Relaxed structures from a DFT study of an O vacancy holding one H in amorphous Sn-Zn oxide (Sn:Zn = 2:1)

They can include metastable forms and reference structures, such as a clean host or a free molecule. Learned potentials proposed many of the starting structures, and made any amorphous part.

A periodic cell (HO94Sn38Zn19, charge +1), relaxed in r2SCAN:
152
Lattice="12.4927 0 0 0 12.4927 0 0 0 12.4927" pbc="T T T"
O 0.321 1.022 0.136
O 4.247 5.965 0.123
O 8.071 7.215 0.148
O 10.857 9.228 0.144
O 9.365 1.805 0.151
O 11.621 3.756 0.216
Sn 4.093 3.933 0.156
O 2.924 1.97 0.251
O 8.464 4.224 0.261
Sn 0.972 2.89 0.379
O 5.809 3.096 0.399
O 10.411 6.242 0.414
Sn 7.803 11.741 0.36
O 0.758 7.21 0.483
O 5.228 8.682 0.542
O 2.028 4.597 0.781
O 8.264 9.805 0.888
Sn 2.646 6.904 0.973
Zn 12.146 10.36 1.107
Sn 9.703 7.952 1.288
O 11.025 11.963 1.314
Sn 9.904 3.357 1.455
O 3.075 8.786 1.817
O 2.35 12.343 1.91
O 8.273 12.349 2.162
Sn 3.53 1.483 2.254
O 3.924 3.469 2.278
O 10.923 1.958 2.519
O 1.4 2.44 2.484
Zn 5.028 8.679 2.511
O 5.475 0.737 2.572
O 8.167 2.947 2.572
O 11.31 7.784 2.553
O 6.164 10.287 2.833
O 10.083 4.719 2.875
H 7.77 5.749 2.857
O 2.774 6.267 2.905
O 8.514 8.074 2.875
Zn 8.106 9.982 2.93
O 0.4 10.222 2.868
Sn 2.193 4.38 3.012
Sn 10.212 12.449 3.1
Zn 7.411 1.33 3.216
O 0.196 4.5 3.432
Zn 2.035 9.123 3.42
O 9.97 10.447 3.446
Zn 11.306 6.032 3.497
Zn 1.268 11.892 3.526
Sn 5.042 11.639 3.72
Sn 12.29 2.491 3.921
Zn 7.18 7.067 3.894
Sn 8.363 4.419 3.995
Sn 11.48 9.161 4.034
O 12.002 0.289 4.149
O 3.387 0.645 4.145
O 5.383 7.765 4.113
O 3.569 10.342 4.302
O 8.905 0.674 4.469
O 2.737 3.691 4.837
O 0.849 8.543 4.816
O 6.738 5.285 4.916
Zn 4.307 6.594 5.054
O 10.983 7.414 5.123
O 7.729 2.917 5.33
O 1.05 1.788 5.443
O 10.913 2.68 5.428
O 6.043 11.507 5.436
O 9.646 5.172 5.465
O 7.933 8.112 5.503
O 1.444 11.433 5.58
Sn 3.105 1.83 5.776
O 5.126 2.131 5.775
Zn 0.389 6.896 5.777
O 11.416 10.218 5.765
Sn 6.003 3.902 6.114
O 0.455 4.987 6.097
O 2.559 6.782 6.068
Sn 6.854 9.643 6.221
Sn 12.488 0.198 6.272
Sn 9.093 1.628 6.252
O 4.413 5.112 6.292
Sn 3.296 10.797 6.264
Sn 9.443 6.983 6.414
Zn 5.903 0.57 6.717
Sn 2.416 4.686 6.65
Zn 0.547 9.612 6.734
O 8.352 10.807 6.744
O 10.547 0.246 6.848
Sn 11.144 4.185 6.773
O 3.742 0.144 6.969
O 4.914 9.697 6.96
Sn 10.241 10.517 7.337
O 7.63 0.913 7.466
O 2.892 2.872 7.527
O 2.356 9.543 7.479
O 9.42 3.23 7.597
O 10.82 5.967 7.643
O 8.146 6.144 7.789
O 0.466 7.741 7.778
O 9.993 8.465 7.826
Sn 2.474 7.535 7.928
O 0.971 0.814 7.959
O 12.183 11.03 8.024
O 6.33 3.838 8.05
O 6.926 8.718 8.072
O 12.21 3.409 8.247
O 2.264 5.566 8.485
Zn 7.946 11.825 8.559
Zn 2.829 1.065 8.768
Sn 8.154 4.23 8.853
O 4.082 7.682 9.017
Sn 5.256 9.377 9.017
Sn 11.489 7.143 9.111
O 9.68 11.111 9.145
O 6.157 11.295 9.081
Sn 7.969 7.528 9.297
Sn 0.027 12.437 9.474
Zn 5.366 2.957 9.581
O 4.534 1.176 9.745
Zn 2.312 4.253 9.829
O 7.291 2.848 10.127
Sn 11.671 3.58 10.097
O 9.755 6.995 10.139
O 7.474 5.682 10.234
O 11.887 8.805 10.198
O 1.851 0.118 10.341
O 11.323 1.472 10.305
O 9.757 4.194 10.262
O 12.23 5.651 10.337
O 4.103 10.307 10.372
O 6.099 8.019 10.454
O 4.051 4.046 10.621
O 8.417 9.141 10.576
Sn 10.244 10.02 10.813
Sn 5.271 12.108 10.754
O 1.053 3.258 10.851
Zn 4.449 6.914 10.874
O 11.802 11.421 11.067
Sn 9.023 5.719 11.564
O 2.834 8.012 11.61
Zn 0.709 8.64 11.627
O 9.313 11.753 11.594
O 6.392 10.753 11.826
O 6.758 0.706 11.891
Sn 7.482 2.592 12.049
Sn 10.853 0.507 12.085
Sn 7.007 8.825 12.103
Zn 12.172 5.799 12.32
Sn 3.593 9.739 12.342
Sn 2.02 12.414 12.338
O 1.553 10.383 12.417
O 3.977 11.801 12.399

A periodic cell (HO94Sn38Zn19, charge +1), relaxed in HSE06:
152
Lattice="12.4927 0 0 0 12.4927 0 0 0 12.4927" pbc="T T T"
O 0.321 1.014 0.124
O 4.209 5.95 0.104
O 8.073 7.233 0.132
O 9.368 1.808 0.155
Sn 4.076 3.919 0.158
O 10.834 9.239 0.152
O 2.909 1.949 0.258
O 11.62 3.75 0.262
O 8.485 4.218 0.252
Sn 0.959 2.875 0.38
O 5.814 3.133 0.373
O 10.399 6.256 0.406
Sn 7.816 11.754 0.358
O 0.766 7.189 0.451
O 5.226 8.697 0.513
O 2.026 4.559 0.773
O 8.257 9.819 0.877
Sn 2.638 6.901 0.962
Zn 12.109 10.37 1.131
Sn 9.697 7.953 1.284
O 11.018 11.99 1.32
Sn 9.901 3.35 1.468
O 3.072 8.77 1.804
O 2.341 12.343 1.906
O 8.276 12.342 2.162
Sn 3.516 1.465 2.254
O 3.906 3.44 2.265
O 10.91 1.96 2.544
O 1.381 2.435 2.481
Zn 5.027 8.672 2.491
O 5.451 0.718 2.577
O 8.163 2.961 2.575
O 11.29 7.795 2.558
O 6.152 10.278 2.837
O 10.083 4.7 2.888
H 7.797 5.736 2.87
O 2.739 6.239 2.866
O 8.505 8.079 2.853
Zn 8.112 9.988 2.913
O 0.393 10.216 2.878
Sn 2.18 4.359 2.997
Sn 10.216 12.453 3.11
Zn 7.427 1.332 3.208
Zn 2.024 9.109 3.411
O 9.986 10.455 3.446
O 0.201 4.485 3.452
Zn 11.294 6.032 3.489
Zn 1.252 11.893 3.53
Sn 5.05 11.628 3.721
Sn 12.284 2.494 3.925
Zn 7.178 7.076 3.899
Sn 8.364 4.421 4.005
Sn 11.477 9.156 4.046
O 3.386 0.656 4.143
O 5.363 7.717 4.069
O 11.997 0.294 4.156
O 3.572 10.366 4.315
O 8.921 0.686 4.47
O 2.731 3.697 4.825
O 0.837 8.532 4.814
O 6.733 5.267 4.922
Zn 4.331 6.558 5.059
O 10.97 7.415 5.121
O 7.746 2.923 5.336
O 1.053 1.783 5.428
O 10.921 2.695 5.438
O 6.077 11.5 5.414
O 9.635 5.185 5.474
O 7.924 8.132 5.518
O 1.434 11.434 5.6
Sn 3.11 1.841 5.758
O 5.129 2.142 5.773
Zn 0.377 6.903 5.809
O 11.406 10.195 5.779
Sn 6.015 3.896 6.123
O 0.458 4.989 6.117
O 2.571 6.768 6.075
Sn 9.115 1.641 6.248
Sn 0.005 0.217 6.275
O 4.415 5.082 6.297
Sn 6.875 9.66 6.255
Sn 3.295 10.806 6.263
Sn 9.443 6.994 6.42
Sn 2.417 4.682 6.643
Zn 5.938 0.58 6.667
Zn 0.556 9.626 6.736
O 10.566 0.253 6.837
Sn 11.138 4.201 6.772
O 8.373 10.803 6.764
O 3.734 0.146 6.943
O 4.941 9.743 6.972
O 7.658 0.914 7.443
O 2.378 9.523 7.444
Sn 10.257 10.516 7.351
O 2.876 2.865 7.495
O 9.417 3.25 7.594
O 10.835 5.987 7.628
O 8.165 6.155 7.802
O 0.484 7.743 7.811
O 10.002 8.469 7.821
Sn 2.484 7.524 7.919
O 0.959 0.811 7.967
O 6.349 3.831 8.05
O 12.18 11.034 8.04
O 6.926 8.711 8.082
O 12.182 3.412 8.243
O 2.287 5.56 8.476
Zn 7.959 11.84 8.563
Zn 2.839 1.038 8.757
Sn 8.158 4.236 8.857
O 4.075 7.71 9.013
Sn 5.265 9.384 9.017
Sn 11.48 7.146 9.113
O 6.181 11.283 9.11
O 9.689 11.102 9.151
Sn 7.97 7.528 9.305
Sn 0.025 12.439 9.48
Zn 5.371 2.946 9.599
O 4.548 1.147 9.744
Zn 2.296 4.261 9.841
O 7.298 2.865 10.14
Sn 11.656 3.581 10.082
O 9.747 6.985 10.13
O 7.484 5.687 10.231
O 11.862 8.795 10.213
O 1.839 0.114 10.346
O 11.326 1.471 10.309
O 9.757 4.199 10.263
O 12.208 5.648 10.323
O 4.125 10.305 10.375
O 6.11 8.032 10.45
O 4.019 3.989 10.636
O 8.43 9.135 10.579
Sn 10.244 10.024 10.818
Sn 5.281 12.098 10.762
O 1.014 3.279 10.863
Zn 4.455 6.954 10.887
O 11.791 11.428 11.063
Sn 9.017 5.724 11.565
O 2.835 8.025 11.612
Zn 0.719 8.648 11.621
O 9.32 11.757 11.6
O 6.405 10.771 11.836
O 6.767 0.716 11.904
Sn 10.852 0.512 12.083
Sn 7.485 2.601 12.054
Sn 7.012 8.844 12.095
Zn 12.158 5.782 12.313
Sn 3.59 9.743 12.335
Sn 2.022 12.413 12.337
O 1.566 10.388 12.411
O 3.969 11.791 12.386
